DFT results

With RPBE//r²SCAN+rVV10, we obtain for the etch step (*Si)2SiCl2 + Cl(g) → (*Si)SiCl3 + *Si• (Cl• breaking the Si-Si back bond; once the site has reacted with 1 HCl) on H-terminated Si(100)-(2×1), one H per dimer atom (1.18 nm² surface cell) (remark: not checked against measurements; the radical is already chemically bound; without the halogen atom's spin-orbit coupling) an adsorption energy before reaction (negative if bound) of -0.89 eV.